the aqueous cleavage of the Si-O bond of Si(OH)2F-OSi(OH)3 (a cluster model of SiO2) by water (helped by NH4⁺), 3 further explicit waters, etchant at 1 mol/L, associative path / LC-ωPBE-D3(BJ)/SMD//B3LYP-D4 (remark: this method missed its lab check; in ωB97M-V/SMD it lies below a neighboring minimum, so is no barrier from that side) / Gibbs energy of the fourth transition state relative to the separated reactants (Si-O breaks, 25 °C): 54.5 kJ/mol
nucleophilic cleavage by F⁻ of the Si–N bond in the SiF3-NHSiH3 cluster model of Si3N4 in aqueous media, 3 additional explicit water molecules, 1 M etchant, associative mechanism / r2SCAN-D4/SMD//B3LYP-D4 (remark: this method missed its lab check) / Gibbs energy of the fourth transition state relative to the separated reactants (Si-N breaks, 25 °C): -37.5 kJ/mol / Gibbs energy of the product complex relative to the separated reactants (25 °C): -56.5 kJ/mol
aqueous cleavage of the Sn-O bond of Sn(OH)3-OGa(OH)2(H2O) (a cluster model of an oxide of In, Ga, Zn or Sn, such as IGZO or ITO) by H3PO4, microsolvated by 3 extra waters, 1 mol/L etchant, metal binds the entering ligand first / r2SCAN-D4/SMD//B3LYP-D4 (remark: this method missed its lab check; in ωB97M-V/SMD it lies below a neighboring minimum, so is no barrier from that side; includes the metal's uptake of water; the metal may hold too few waters; forms with a further bridge, which can be much lower, were left out) / Gibbs energy of the fourth transition state relative to the separated reactants (Sn-O breaks, 25 °C): -49.9 kJ/mol
the aqueous cleavage of the Si-Sn bond of SiF3-SnH3 (a cluster model of SiGeSn) by OH⁻, 3 further explicit waters, etchant at 1 mol/L, associative path / PBE0-D3(BJ)/SMD//B3LYP-D4 (remark: this method missed its lab check; in ωB97M-V/SMD it lies below a neighboring minimum, so is no barrier from that side) / Gibbs energy of the fourth transition state relative to the separated reactants (H transfer, 25 °C): -67.8 kJ/mol
aqueous reaction of water with the GeO2 model cluster Ge(OH)2F-OGe(OH)3 that breaks the Ge–O bond, neat H₂O, associative path, 3 added explicit H₂O / ωB97M-V/C-PCM//B3LYP-D4 (remark: this method missed its lab check) / Gibbs energy of the fourth transition state relative to the separated reactants (Ge-O breaks, 25 °C): 18.3 kJ/mol / Gibbs energy of the product complex relative to the separated reactants (25 °C): 14.2 kJ/mol
Si–Si bond rupture in aqueous medium with HF2⁻ as the etching species (silicon represented by the cluster Si(SiH3)F2–SiH3), 3 additional explicit water molecules, 1 M etchant, associative mechanism / LC-ωPBE-D3(BJ)/SMD//B3LYP-D4 (remark: this method missed its lab check; in ωB97M-V/SMD it lies below a neighboring minimum, so is no barrier from that side) / Gibbs energy of the fourth transition state relative to the separated reactants (2 H transfers, 25 °C): 42.2 kJ/mol
reaction of the HF2⁻ anion with Si(OH)F2–OSiH3 (model compound for SiO2) that cleaves the Si–O linkage in water, 3 additional explicit water molecules, 1 M etchant, associative mechanism / LC-ωPBE-D3(BJ)/SMD//B3LYP-D4 (remark: this method missed its lab check) / Gibbs energy of the fourth transition state relative to the separated reactants (Si-O breaks, 25 °C): 14.2 kJ/mol / Gibbs energy of the product complex relative to the separated reactants (25 °C): -7.6 kJ/mol
the aqueous cleavage of the Si-Ge bond of SiH2(GeH3)-GeH3 (a cluster model of SiGe) by HF2⁻, 3 further explicit waters, etchant at 1 mol/L, associative path / DLPNO-CCSD(T)/CBS//B3LYP-D4 plus ωB97M-V/SMD solvation (remark: this method missed its lab check) / Gibbs energy of the fourth transition state relative to the separated reactants (2 H transfers, 25 °C): 89.8 kJ/mol / Gibbs energy of the product complex relative to the separated reactants (25 °C): -42.9 kJ/mol
the aqueous cleavage of the Si-N bond of Si(NH2)2F-NH2 (a cluster model of silicon nitride) by acid hydrolysis with H3O⁺, 3 further explicit waters, etchant at 1 mol/L, associative path / ωB97M-V/SMD//B3LYP-D4 (remark: this method missed its lab check; the vibrations don't confirm a saddle) / Gibbs energy of the fourth transition state relative to the separated reactants (Si-O forms, 25 °C): -41.7 kJ/mol
aqueous cleavage of the Zn-O bond of Zn(OH)(H2O)2-OGa(OH)2(H2O) (a cluster model of an oxide of In, Ga, Zn or Sn, such as IGZO or ITO) by oxalic acid, microsolvated by 3 extra waters, 1 mol/L etchant, metal binds the entering ligand first / PBE0-D3(BJ)/SMD//B3LYP-D4 (remark: this method missed its lab check; includes the metal's uptake of water; the metal may hold too few waters; forms with a further bridge, which can be much lower, were left out) / Gibbs energy of the fourth transition state relative to the separated reactants (Zn-O breaks, 25 °C): -45.7 kJ/mol / Gibbs energy of the product complex relative to the separated reactants (25 °C): -73.3 kJ/mol
the aqueous oxidation of the In-P bond of In(OH)2(H2O)-PH2 (a cluster model of InP) by HO2⁻, 3 further explicit waters, etchant at 1 mol/L, multistep oxidation / ωB97M-V/C-PCM//B3LYP-D4 (remark: this method missed its lab check; includes the metal's uptake of water; the metal may hold too few waters) / Gibbs energy of the fourth transition state relative to the separated reactants (In-P breaks, 25 °C): -342.5 kJ/mol / Gibbs energy of the product complex relative to the separated reactants (25 °C): -362.2 kJ/mol
the aqueous cleavage of the Si-O bond of Si(OH)2F-OSiH3 (a cluster model of SiO2) by water, 3 further explicit waters, in pure water, associative path / r2SCAN-D4/SMD//B3LYP-D4 (remark: this method missed its lab check) / Gibbs energy of the fourth transition state relative to the separated reactants (Si-O breaks, 25 °C): 48.6 kJ/mol / Gibbs energy of the product complex relative to the separated reactants (25 °C): 13.4 kJ/mol
the aqueous cleavage of the Si-N bond of Si(NH2)2(OH)-NHSiH3 (a cluster model of silicon nitride) by water (helped by NH4⁺), 3 further explicit waters, etchant at 1 mol/L, associative path / ωB97M-V/SMD//B3LYP-D4 (remark: this method missed its lab check) / Gibbs energy of the fourth transition state relative to the separated reactants (Si-N breaks, 25 °C): 11.8 kJ/mol / Gibbs energy of the product complex relative to the separated reactants (25 °C): -56.2 kJ/mol
Si–N bond scission by NH4⁺/HF2⁻ in water for the SiF3-N(SiH3)2 cluster model of silicon nitride, with 3 extra water molecules treated explicitly, 1 mol L⁻¹ preassembled etchant, via an associative pathway / ωB97M-V/C-PCM//B3LYP-D4 (remark: this method missed its lab check) / Gibbs energy of the fourth transition state relative to the separated reactants (Si-N breaks, 25 °C): -45.7 kJ/mol / Gibbs energy of the product complex relative to the separated reactants (25 °C): -61.6 kJ/mol
acidic hydrolysis of SiF3-OGe(OH)3 (model cluster for the oxide of SiGe) at its Si–O bond using H3O⁺ in aqueous medium, 3 additional explicit water molecules, 1 M etchant, associative mechanism / ωB97M-V/SMD//B3LYP-D4 (remark: this method missed its lab check; probably too high, as the hydronium must stay beside the bond) / Gibbs energy of the fourth transition state relative to the separated reactants (Si-O breaks, 25 °C): 57.9 kJ/mol / Gibbs energy of the product complex relative to the separated reactants (25 °C): 51.0 kJ/mol
aqueous cleavage of the Si-O bond of SiF3-OSO2OH (a cluster model of SiO2 in sulfuric acid) by F⁻, 3 additional explicit water molecules, 1 M etchant, associative mechanism / LC-ωPBE-D3(BJ)/SMD//B3LYP-D4 (remark: this method missed its lab check) / Gibbs energy of the fourth transition state relative to the separated reactants (Si-O breaks, 25 °C): -103.2 kJ/mol / Gibbs energy of the product complex relative to the separated reactants (25 °C): -139.1 kJ/mol
nucleophilic cleavage by F⁻ of the Si–N bond in the Si(NH2)(OH)2-NH2 cluster model of Si3N4 in aqueous media, 3 additional explicit water molecules, 1 M etchant, associative mechanism / DLPNO-CCSD(T)/CBS//B3LYP-D4 plus ωB97M-V/SMD solvation (remark: this method missed its lab check) / Gibbs energy of the fourth transition state relative to the separated reactants (Si-N breaks, 25 °C): 30.0 kJ/mol / Gibbs energy of the product complex relative to the separated reactants (25 °C): -14.6 kJ/mol
Si–N bond scission in aqueous Si(NH2)3-N(CH3)SiH3, a molecular model of SiCN, by H2O with the aid of H3PO4, 3 additional explicit water molecules, 1 M etchant, associative mechanism / r2SCAN-D4/SMD//B3LYP-D4 (remark: this method missed its lab check) / Gibbs energy of the fourth transition state relative to the separated reactants (Si-O forms, 25 °C): -22.5 kJ/mol / Gibbs energy of the fourth intermediate relative to the separated reactants (adduct, 25 °C): -56.0 kJ/mol / Gibbs energy of the fifth intermediate relative to the separated reactants (adduct, 25 °C): -102.0 kJ/mol / Gibbs energy of the sixth transition state relative to the separated reactants (Si-O breaks, 25 °C): -31.6 kJ/mol / Gibbs energy of the sixth intermediate relative to the separated reactants (adduct, 25 °C): -55.1 kJ/mol / Gibbs energy of the seventh intermediate relative to the separated reactants (adduct, 25 °C): -68.2 kJ/mol
the aqueous cleavage of the In-As bond of In(OH)2(H2O)-AsH2 (a cluster model of InAs) by H2SO4, 3 further explicit waters, etchant at 1 mol/L, its parts already together, a path on which the metal first binds the new group / ωB97M-V/SMD//B3LYP-D4 (remark: this method missed its lab check; no saddle was found, so a constrained structure stands in for it; includes the metal's uptake of water; the metal may hold too few waters) / Gibbs energy of the fourth transition state relative to the separated reactants (In-As breaks, 25 °C): -15.6 kJ/mol
the aqueous cleavage of the Nb-O bond of NbO(OH)2-ONbO(OH)2 (a cluster model of Nb2O5) by H2O2 (keeping its O-O bond), 3 further explicit waters, etchant at 1 mol/L, a path on which the metal first binds the new group / LC-ωPBE-D3(BJ)/SMD//B3LYP-D4 (remark: this method missed its lab check; no saddle was found, so a constrained structure stands in for it; includes the metal's uptake of water; the metal may hold too few waters; forms with a further bridge, which can be much lower, were left out) / Gibbs energy of the fourth transition state relative to the separated reactants (Nb-O breaks, 25 °C): -7.0 kJ/mol
aqueous cleavage of the Si-Si bond of SiH3-SiH3 (a cluster model of silicon) by water (helped by ethylenediamine), 3 additional explicit water molecules, 1 M etchant, associative mechanism / ωB97M-V/C-PCM//B3LYP-D4 (remark: this method missed its lab check) / Gibbs energy of the fourth transition state relative to the separated reactants (2 H transfers, 25 °C): 68.5 kJ/mol / Gibbs energy of the product complex relative to the separated reactants (25 °C): -55.5 kJ/mol
Si–N bond cleavage in SiH(NH2)2–NHSiH3 (cluster model of H-rich nitride or polysilazane) by H3PO4 in aqueous solution, 3 additional explicit water molecules, 1 M etchant, associative mechanism / ωB97M-V/C-PCM//B3LYP-D4 (remark: this method missed its lab check; in ωB97M-V/SMD it lies below a neighboring minimum, so is no barrier from that side) / Gibbs energy of the fourth transition state relative to the separated reactants (H transfer, 25 °C): -44.3 kJ/mol
Si–O bond scission in aqueous SiF3-OSiH3, a molecular model of SiO2, by H2O with the aid of H2SO4, with 3 extra water molecules treated explicitly, 1 mol L⁻¹ preassembled etchant, via an associative pathway / r2SCAN-D4/SMD//B3LYP-D4 (remark: this method missed its lab check; no saddle was found, so a constrained structure stands in for it) / Gibbs energy of the fourth transition state relative to the separated reactants (Si-O breaks, 25 °C): 41.4 kJ/mol
Ge–O bond cleavage in Ge(OH)3-OSiH3 (a cluster model of SiGe oxide) by NH3 in aqueous solution, 3 additional explicit water molecules, 1 M etchant, associative mechanism / ωB97M-V/C-PCM//B3LYP-D4 (remark: this method missed its lab check; in ωB97M-V/SMD it lies below a neighboring minimum, so is no barrier from that side) / Gibbs energy of the fourth transition state relative to the separated reactants (Ge-O breaks, 25 °C): 46.8 kJ/mol
the aqueous cleavage of the Ge-Sn bond of GeF3-SnH3 (a cluster model of GeSn) by OH⁻, 3 further explicit waters, etchant at 1 mol/L, associative path / PBE0-D3(BJ)/SMD//B3LYP-D4 (remark: this method missed its lab check) / Gibbs energy of the fourth transition state relative to the separated reactants (H transfer, 25 °C): 47.6 kJ/mol / Gibbs energy of the product complex relative to the separated reactants (25 °C): -36.9 kJ/mol
aqueous cleavage of the Si-O bond of SiF2-O in the ring SiF2O(SiH2O)3 (a cluster model of SiO2) by HF2⁻, 3 additional explicit water molecules, 1 M etchant, associative mechanism / ωB97M-V/SMD//B3LYP-D4 (remark: this method missed its lab check) / Gibbs energy of the fourth transition state relative to the separated reactants (Si-O breaks, 25 °C): -1.4 kJ/mol / Gibbs energy of the product complex relative to the separated reactants (25 °C): -19.1 kJ/mol
F⁻ pathway for Si–N cleavage of the SiO_xN_y model cluster Si(OSiH3)2(NH2)-NHSiH3 in water, 3 additional explicit water molecules, 1 M etchant, associative mechanism / r2SCAN-D4/SMD//B3LYP-D4 (remark: this method missed its lab check; in ωB97M-V/SMD it lies below a neighboring minimum, so is no barrier from that side) / Gibbs energy of the fourth transition state relative to the separated reactants (H transfer, 25 °C): 30.8 kJ/mol / Gibbs energy of the fifth transition state relative to the separated reactants (H transfer, 25 °C): 39.2 kJ/mol
the aqueous oxidation of the Si-H bond of Si(NH2)3-H (a cluster model of hydrogen-rich nitride or polysilazane) by H2O2, 3 further explicit waters, etchant at 1 mol/L, multistep oxidation / PBE0-D3(BJ)/SMD//B3LYP-D4 (remark: this method missed its lab check; in ωB97M-V/SMD it lies below a neighboring minimum, so is no barrier from that side) / Gibbs energy of the fourth transition state relative to the separated reactants (2 H transfers, 25 °C): 34.4 kJ/mol
the aqueous cleavage of the Si-N bond of Si(NH2)2(OH)-NHSiH3 (a cluster model of silicon nitride) by NH3, 3 further explicit waters, etchant at 1 mol/L, associative path / LC-ωPBE-D3(BJ)/SMD//B3LYP-D4 (remark: this method missed its lab check) / Gibbs energy of the fourth transition state relative to the separated reactants (Si-N breaks, 25 °C): 79.6 kJ/mol / Gibbs energy of the product complex relative to the separated reactants (25 °C): 12.2 kJ/mol
the aqueous cleavage of the B-N bond of B(OH)2-NHBH2 (a cluster model of boron nitride) by HF with H3O⁺, 3 further explicit waters, etchant at 1 mol/L, its parts already together, associative path / LC-ωPBE-D3(BJ)/SMD//B3LYP-D4 (remark: this method missed its lab check) / Gibbs energy of the fourth transition state relative to the separated reactants (B-N breaks and H transfer, 25 °C): 40.0 kJ/mol / Gibbs energy of the product complex relative to the separated reactants (25 °C): 0.7 kJ/mol
aqueous acid attack by H3O⁺ on cluster-modeled low-k organosilicate (SiF3-CH3) with hydrolytic Si-C bond rupture, 3 additional explicit water molecules, 1 M etchant, associative mechanism / DLPNO-CCSD(T)/CBS//B3LYP-D4 plus ωB97M-V/SMD solvation (remark: this method missed its lab check; probably too high, as the hydronium must stay beside the bond) / Gibbs energy of the fourth transition state relative to the separated reactants (Si-O forms, Si-C breaks and 3 H transfers, 25 °C): 198.6 kJ/mol / Gibbs energy of the product complex relative to the separated reactants (25 °C): -28.4 kJ/mol
scission of the Si-N bond of Si(NHSiH3)2(NH2)-NHSiH3 (a Si3N4 model cluster) by HF2⁻ in aqueous solution, 3 additional explicit water molecules, 1 M etchant, associative mechanism / PBE0-D3(BJ)/SMD//B3LYP-D4 (remark: this method missed its lab check) / Gibbs energy of the fourth transition state relative to the separated reactants (Si-N breaks, 25 °C): 23.2 kJ/mol / Gibbs energy of the product complex relative to the separated reactants (25 °C): -29.3 kJ/mol